Simulation summary

Task: estimate the DFT (PBE) result for the (110) surface of B2 CoFe in Pm-3m (8.0 Å film).
Answer: net magnetic moment 2.25 μB/atom

Q: What does HSE06@PBE give for a (110)-oriented surface of ZB GaAs (6.0 Å film)?
A: The calculated band gap is 0.88 eV.
In the lab, bulk GaAs (cubic, F-43m) shows a band gap of 1.4 eV (298 K).

Task: estimate the DFT (PBEsol) result for a (11$\bar{2}$0)-oriented surface of GaBSb$_{2}$ in R3m, #160 (8.1 Å film).
Answer: electron affinity 4.20 eV

Task: estimate the DFT (r2SCAN) result for ScIn2AlN4 in Pmmm (remark: doubtful).
Answer: hole mass (harmonic mean over directions) 0.520 m_e

Task: estimate the r2SCAN+D3(BJ) result for a neutral Te-on-S antisite (site 5 of 5) in Mo4Te3S5 in P1 (24-atom cell).
Answer: mean outward shift of the defect site's first shell of neighbours 0.079 Å and largest shift of a host atom 0.150 Å

Task: estimate the DFT (PBE) result for an isolated sheet of CdNiO$_{2}$ (remark: doubtful: the cell and its end members may not have kept one structure).
Answer: energy of mixing from NiO and CdO as such sheets 227.9 meV/atom

Task: estimate the DFT (PBE) result for a neutral vacancy on the Sn sublattice (V$_{Sn}$) (site 1 of 2) in MgZnSn$_{2}$O$_{6}$ in R3, #146 (40-atom cell, from the pure elements) (remark: doubtful: it includes the strain energy of another functional's geometry).
Answer: formation energy 9.27 eV

Task: estimate the PBEsol+D3 result for a (111)-oriented surface of fcc Au (11.8 Å film).
Answer: density of states within about 0.2 eV of the Fermi level 0.254 states/eV per atom

Q: What does DFT (PBEsol) give for a (10$\bar{1}$0)-oriented surface of HfNbC$_{2}$ in R$\bar{3}$m, #166 (3.7 Å film)?
A: The work function is 3.30 eV.

Q: What does r2SCAN+SOC give for a (110)-oriented surface of ordered Hf$_{0.25}$Ti$_{0.75}$ in P4/mmm, #123 (8.5 Å film) (remark: doubtful: it includes the strain energy of another functional's geometry)?
A: The surface energy is 1.69 J/m2.

Q: What does Stillinger-Weber (force field) give for Zn2SeTe in P3m1?
A: The bulk modulus is 78 GPa.

Task: estimate the PET-OMAD-S (machine-learned potential) result for TiNbMoSi$_{6}$ in P2, #3.
Answer: volume 13.8 Å³/atom